NbAsSe5, Mo_{Nb} center in a sheet, 1-in-4 replacement
functional: TM
WF: 4.66 eV